DFT results

transition-state theory on HSE06-D3(BJ)//r2SCAN+rVV10 gives the reaction O-H* + Hf(MeCp)2Me2 → O-Hf(MeCp)Me2* + MeCpH (Hf(MeCp)2Me2 = dimethylbis(methylcyclopentadienyl)hafnium) at a full inhibitor layer of acetylacetone (enol) (bound by Hacac + OH* → C5H7O2* + H2O; 3.3 per nm²) on amorphous HfO₂ with 6.7 OH/nm² (in-plane cell area 1.19 nm², pressure of the gas 10 Pa) (remark: not checked against measurements; from a constrained structure, not a true saddle; one patch of a glass that a learned potential made; with estimated vibrations) a log10 of the rate constant of the reaction from the adsorbed state in s⁻¹ (250 °C) of -35.0.